With DFT-r2SCAN, we obtain for an O atom (bonded to 1 In, 1 Ga and 1 Zn; 3.54 Å from the defect) at interstitial H (charge +1; as a hydroxyl; nearest metals Zn at 2.5 Å, Zn at 2.6 Å, Zn at 2.6 Å, In at 2.7 Å and In at 3.2 Å) in low-density a-InGaZnO₄ (ρ = 5.24 g/cm³) (remark: such values missed their lab check; a learned potential made the glass; includes a lasting rearrangement of the glass) a ¹⁷O QCC (C_Q) of 4.19 MHz and a η (EFG) of 0.80.